S on the Co site at the Σ11 (113)[11̄0] symmetric tilt grain boundary of fluorite-structured CoSi₂, with 1.07 solute atoms per square nanometre | r²SCAN | minimum S-Si internuclear distance: 2.18 Å | minimum S-Co internuclear distance: 2.23 Å | normal expansion relative to the clean grain boundary: 0.09 Å
S-on-Si substitutional defect at a C11b MoSi₂ (112)/[11̄0] symmetric tilt boundary, with 2.44 solute atoms per square nanometre | r²SCAN | minimum S-Si internuclear distance: 2.13 Å | minimum S-Mo internuclear distance: 2.43 Å | Bader charge qB of the S impurity: -1.28 e | normal expansion relative to the clean grain boundary: -0.03 Å